DFT results

| compound | space group | system | method | remark | result |
|---|---|---|---|---|---|
| Li4GeO4 | Cmcm | Ge on Li's site, site 8e at 0.16 0 0 | HSE06 | further charges may be stable | (+3/+1) thermodynamic transition level above the valence band edge 2.54 eV; (+3/+1) thermodynamic transition level below the conduction band edge 3.65 eV; (+1/0) thermodynamic transition level above the valence band edge 4.99 eV; (+1/0) thermodynamic transition level below the conduction band edge 1.20 eV; (0/-1) thermodynamic transition level above the valence band edge 5.19 eV; (0/-1) thermodynamic transition level below the conduction band edge 1.00 eV |
| Cu2CdSnTe4 | I-42m | In on Cd's site | DD-RSH-CAM | - | (+1/0) thermodynamic transition level above the valence band edge 0.84 eV; (+1/0) thermodynamic transition level below the conduction band edge 0.02 eV |
| rocksalt ZrN | - | dilute W solute | r²SCAN | it replaces Zr; with a chemical potential of -2.72 eV for the replaced atom | solution energy referenced to the solute's elemental chemical potential 1.34 eV |
| (100) SrRuO3 surface | #11 | outermost layer O, subsurface Sr, from the bulk band edges | HSE06 | - | ionization potential 5.49 eV |